At the PBEsol ΔSCF on r²SCAN+rVV10 geometries level, a C atom (in C4H12N, which has no bond to the surface; bonded to 2 H, N and C; one of 2 alike) of reacted HNEt2 (turned into C4H12N (with H from the slab, with no bond to the surface)) on α-cristobalite SiO2(101) with 4.9 single silanols per nm² (coverage 0.61 per nm²) (remark: not checked against measurements; other products may be lower) shows a core-level C 1s binding-energy shift (relative to C bonded to 2 H, N and C in gaseous HNEt2) of 0.69 eV.
According to PBEsol ΔSCF on r²SCAN+rVV10 geometries, a C atom (in C5H9N2, which has no bond to the surface; bonded to 3 H and N; one of 2 alike) of reacted 1,3-dimethylimidazol-2-ylidene (turned into C5H9N2 (with H from the slab, with no bond to the surface)) on Ru(0001) slab with H adatoms in threefold fcc sites at full monolayer coverage (surface coverage 0.99 nm⁻²) (remark: not checked against measurements; other products may be lower; the hole is probably overscreened in this small cell; a charge-transfer final state, so the main line may lie higher) has a core-level C 1s binding-energy shift (relative to C bonded to 3 H and N in gaseous IMe, after adding the adsorbate-free surface's work function) of 0.52 eV.